Simulation summary

| crystal | case | functional | remark | transition level above valence band of amorphous HfO2 (+1/-1) [eV] |
|---|---|---|---|---|
| an O vacancy with added F near the interface of amorphous HfO2 on amorphous SiO2 | 2.7 Å into the amorphous HfO2 from interface 1 | TASK | one site in one model; the glass itself may hold the carrier; includes a wider rearrangement of the stack; the same calculation in HSE06 missed its lab check | 4.64 |